First-principles data

We ran LDA on mercury substituting for thallium in lithium thallium iodide Li2TlI3 (space group #115) (1 in every 4 substituted) and found that its calculated widest gap near the Fermi level is 1.686 eV and its calculated gap between filled and empty levels is 0.000 eV. We ran HSE on the aluminum sulfide Al2S3 (space group #109) and found that its calculated widest gap near the Fermi level is 4.228 eV and its calculated gap between filled and empty levels is 4.228 eV. When Al2S3 (wurtzite) is measured, the band gap is 4.1 eV (298 K). We ran HSE on arsenic substituting for oxygen (site 3 of 3) in barium lanthanum ruthenium oxide Ba2LaRuO6 (space group #2) (1 in every 18 substituted) (remark: not the ground state; doubtful) and found that its calculated widest gap near the Fermi level is 0.615 eV. When bismuth substituting for magnesium (site 1 of 3) in magnesium cadmium zinc sulfide Mg3CdZn4S8 (space group #156) (1 in every 9 substituted) is calculated with HSE, the calculated widest gap near the Fermi level is 1.563 eV and the calculated gap between filled and empty levels is 0.000 eV. When cadmium substituting for lithium in lithium lanthanum aluminum oxide Li2LaAlO4 (space group #121) (1 in every 8 substituted) is calculated with r²SCAN+D3(BJ)-ATM (remark: doubtful: the cells may be in different spin or electronic states, so their differences needn't come from the stated change), the calculated widest gap near the Fermi level is 3.334 eV. We ran GW (G0W0@r²SCAN) on a neutral Ge interstitial in YAlGe2O7 (space group C2) (33-atom cell) and found that its calculated widest gap near the Fermi level is 4.176 eV and its calculated gap between filled and empty levels is 4.176 eV. When Cs substituting for K in K2Pt (space group Fm-3m) (1 in 16) is calculated with PBE0, the calculated widest gap near the Fermi level is 2.786 eV and the calculated gap between filled and empty levels is 2.786 eV. We ran vdW-DF-cx on Br substituting for S (site 1 of 5) in Sn3Pt2S10 (space group C2/m) (1 in 30) and found that its calculated widest gap near the Fermi level is 1.168 eV and its calculated gap between filled and empty levels is 0.000 eV. When gallium substituting for zinc in magnesium zinc oxide MgZnO2 (space group #122) (+0.75% biaxial strain in the (001) plane, 1/8 doping) is calculated with vdW-DF, the calculated widest gap near the Fermi level is 2.244 eV and the calculated gap between filled and empty levels is 0.000 eV. In the lab, Mg0.5Zn0.5O (alloy) shows a band gap of 4.5 eV (film, metastable solid solution). When the cadmium zinc sulfide CdZn2S3 (space group #44) is calculated with HSE, the calculated widest gap near the Fermi level is 2.729 eV and the calculated gap between filled and empty levels is 2.729 eV. We ran Hartree-Fock on Al7N2As5 (space group #8) and found that its calculated widest gap near the Fermi level is 5.968 eV and its calculated gap between filled and empty levels is 5.968 eV. When In2Ga6P7As (space group R3m) is calculated with WC, the calculated widest gap near the Fermi level is 0.775 eV and the calculated gap between filled and empty levels is 0.775 eV.